4H-SiC (space group P6_3mc), substitutional vanadium on the silicon site, 4H polytype, charge 0, spin 1/2, on the quasi-cubic site of Si, about Cs symmetry, nucleus: Si with 4 C at 1.87 to 1.90 Å, 3.13 Å from the atom with the most spin, mean of 4 alike | HSE06 (remark: the isotropic part lacks core polarization) | smallest-magnitude principal value of the ²⁹Si hyperfine tensor: -21.5 MHz | ²⁹Si principal hyperfine coupling constant (intermediate in magnitude): -21.8 MHz | ²⁹Si principal hyperfine coupling constant of largest magnitude: -26.4 MHz
c-Si, pair made of sulfur at a substitutional site and gold at a substitutional site, charge +1, spin 1, about C3v symmetry, nucleus: Si with 4 Si at 2.35 to 2.36 Å, 7.7 Å from the atom with the most spin, mean of 6 alike | HSE06 (remark: the ground state is unsure; the isotropic part lacks core polarization) | smallest-magnitude principal value of the ²⁹Si hyperfine tensor: -2.41 MHz | ²⁹Si principal hyperfine coupling constant (intermediate in magnitude): -2.53 MHz | ²⁹Si principal hyperfine coupling constant of largest magnitude: -5.59 MHz